Q: What does PBE give for cubic Ti2CoCu3Al2 (space group Pn-3m, no. 224)?
A: The largest atomic moment is 0.88 μB, the magnetisation is 0.00 T, the size of the spin polarisation at Fermi level is 0.0 % and the lead of parallel spins over the best other order is -28.2 meV per magnetic atom.

Q: What does HSE06 give for monoclinic CoFeO(AsO4) (space group C2/c, no. 15)?
A: The largest atomic moment is 4.00 μB, the magnetisation is 0.00 T and the lead of parallel spins over the best other order is -58 meV per magnetic atom.